Simulation summary

| Formula | Space group | Method | Result |
|---|---|---|---|
| Hf3VO8 | #166 | r2SCAN meta-GGA | density of electronic states g(E) within roughly 0.4 eV on either side of the Fermi level 0.193 states/eV per atom; spin polarization near E_F 99.77 %; highest spin moment of any atom 1.132 μ_B |
| Co6PdFe | Pmm2 | DFT-LDA | density of electronic states g(E) within roughly 0.2 eV on either side of the Fermi level 0.951 states/eV per atom; spin polarization near E_F -62.08 %; highest spin moment of any atom 2.625 μ_B |